We ran r2SCAN+U on Y₂MnO₄(AsO₄) [I-4m2] (temperature: 300 K) and found that its frequency below which phonons contribute 50% of κL in 100 nm grains is 94 cm-1 and its frequency below which phonons contribute 90% of κL in 100 nm grains is 208 cm-1.